rev-vdW-DF2 run on antiparallel bilayer of MoSi2N4 in AbBcBbA CbBaBbC stacking, bottom-up stacking notation, uppercase anions (remark: not checked against measurements; sensitive to the choice of valence shells) finished: energy relative to AbBcBbA BaAcAaB stacking = 37.97 meV per unit cell, interlayer spacing between the facing atomic planes = 3.119 Å